Calculated properties

near-interface C interstitial in nitrided SiO₂/4H-SiC on the polar faces, 2.2 Å into the amorphous SiO2 from interface 2, the C face, (000-1), of 4H-SiC against nitrided SiO2, bonded to 1 O + 1 Si at charge +2, bonded to 1 O + 2 Si at charge -2 by DFT-HSE06 (remark: one site in one model; its rebonding leaves an atom further out short of a bond; the defect moves or rebonds away from this site) -> total spin magnetic moment (q = -1) 1 Bohr magnetons, nearest-neighbor distance of the C atom, to O, charge state -1 1.363 Å, IAO atomic charge of C for the defect in charge state -1 -0.45 e, Hirshfeld spin on the main spin-bearing atom, C, q = -1 0.53 Bohr magnetons